GGA-PBEsol predicts that HgZn₂SeTe₂ (P3m1) has a bulk modulus of 49 GPa.
PET-OMat-S (machine-learned potential) predicts that Gd₂Au₂GaBi (P6̄m2) has a bulk modulus of 62 GPa.